When Al1 As1 Ni1 Se1 (R3m) is calculated with BEEF-vdW, the formation energy from the elements is -0.3 eV per atom.
We ran SG4 on S4 Se2 Sn2 Zr1 (C2/m) (remark: doubtful: it includes the strain energy of another functional's geometry) and found that its formation energy from the elements is -0.7 eV per atom.
We ran r2SCAN on Cd2Zn5S5Se2 (R3m) and found that its formation energy from the elements is -0.9 eV per atom.
We ran r2SCAN+rVV10 on Ir1 Y2 Zn1 (P4/mmm) and found that its formation energy from the elements is -0.7 eV per atom.